ordered Ti₁.₅Hf₁.₅V in Immm | MACE-MPA-0 (machine-learned potential) (remark: without LO-TO splitting) | highest Γ-point phonon frequency: 214 cm⁻¹
Cs₄BiAsO₅ in Cm | PBEsol | lowest Γ-point phonon frequency excluding acoustic modes (imaginary reported as negative): 18.24 cm⁻¹ | average high-frequency dielectric constant: 3.461 | strong-absorption onset (α = 10 μm⁻¹): 2.798 eV | R(589 nm): 12.92 % | refractive index n (λ = 589 nm): 2.122 | 589 nm extinction coefficient: 0.000
CaMnRuGe2 in I-4m2, spins parallel | PBEsol | a: 4.011 Å | length of lattice vector c: 10.73 Å | density ρ: 6.568 g/cm^3 | mean nearest-neighbor separation: 2.571 Å
Fe₅Ni₇ in Cmmm | r2SCAN | bulk modulus K: 198 GPa